PBEsol in Quantum ESPRESSO on r2SCAN+rVV10 geometries run on short-circuited Rh(001)/Hf0.5Zr0.5O2(001)/Rh(001) capacitor with the film in the ferroelectric Pca2_1 phase, idealized single-domain stack with sharp interfaces, ordered alloy film of 8 cation planes, its in-plane lattice imposed on cubic close-packed Rh, polarization taken as the change from cubic fluorite (remark: the same calculation in HSE06 missed its lab check; the electrode is strained by up to 6.2%; an electrode reconstructed) finished: electron SBH at the interface on the tail side of the polarization vector = 1.87 eV, electron barrier height for polarization directed toward the interface = 2.53 eV, hole Schottky barrier height with polarization pointing away from the interface = 2.18 eV, p-type Schottky barrier with polarisation pointing towards the interface = 1.52 eV
DD-PBE0 on HSE06 geometries run on zircon-type HfSiO4, P_Si-Ti_Hf complex, charge -2, spin 1/2, about C1 symmetry, nucleus: Si with 4 O at 1.62 to 1.63 Å, 3.46 Å from the atom with the most spin finished: atomic spin population (Voronoi partitioning) = 0.001 electrons